barium gadolinium scandium sulfide Ba$_3$GdScS$_6$ [R$\bar{3}$c, #167] | r2SCAN+rVV10 | mean net atomic charge of Ba from Bader analysis 1.49 e | mean net atomic charge of Gd from Bader analysis 1.89 e | mean net atomic charge of Sc from Bader analysis 1.85 e | mean net atomic charge of S from Bader analysis -1.37 e
tantalum niobium telluride TaNb$_2$Te$_6$ [Cm, #8] | r2SCAN+rVV10 | mean net atomic charge of Ta from Bader analysis 1.29 e | mean net atomic charge of Nb from Bader analysis 1.11 e | mean net atomic charge of Te from Bader analysis -0.59 e
Sc$_2$Fe$_2$Si$_2$C [C2/m, #12] | DFT (r2SCAN) | mean net atomic charge of Sc from Bader analysis 1.63 e | mean net atomic charge of Fe from Bader analysis -0.38 e | mean net atomic charge of Si from Bader analysis -0.55 e | mean net atomic charge of C from Bader analysis -1.42 e
rubidium osmium fluoride Rb$_2$OsF$_8$ [Imm2, #44] | DFT (r2SCAN) | mean net atomic charge of Rb from Bader analysis 0.94 e | mean net atomic charge of Os from Bader analysis 2.95 e | mean net atomic charge of F from Bader analysis -0.60 e
Zr-Pt-In compound Zr$_2$PtIn [P4/mmm, #123] | DFT (r2SCAN) | mean net atomic charge of Zr from Bader analysis 1.26 e | mean net atomic charge of Pt from Bader analysis -1.64 e | mean net atomic charge of In from Bader analysis -0.88 e
LiGa(CO$_3$)$_2$ [R$\bar{3}$, #148] | DFT (r2SCAN) | mean net atomic charge of Li from Bader analysis 0.92 e | mean net atomic charge of Ga from Bader analysis 2.09 e | mean net atomic charge of C from Bader analysis 2.40 e | mean net atomic charge of O from Bader analysis -1.30 e
Sr7H12At2 [P-6] | DFT (r2SCAN) | mean net atomic charge of Sr from Bader analysis 1.50 e | mean net atomic charge of H from Bader analysis -0.75 e | mean net atomic charge of At from Bader analysis -0.75 e
La-Pd-In compound La$_2$PdIn$_8$ [P4/mmm, #123] | DFT (r2SCAN) | mean net atomic charge of La from Bader analysis 1.24 e | mean net atomic charge of Pd from Bader analysis -0.88 e | mean net atomic charge of In from Bader analysis -0.20 e